DFT results

formula & system & functional & remark & segregation energy vs. lowest-energy bulk site in Mo (E_seg < 0: bound) [eV] \\
\hline
interstitial carbon impurity at the Σ17 asymmetric grain boundary (1 -5 5)/(-7 -1 1) in body-centred cubic molybdenum, misorientation angle 61.9° & MLIP stability rank 1/64 (rank 1 most stable), solute coverage 0.71 atoms/nm² & r2SCAN & not checked against measurements & -2.29 \\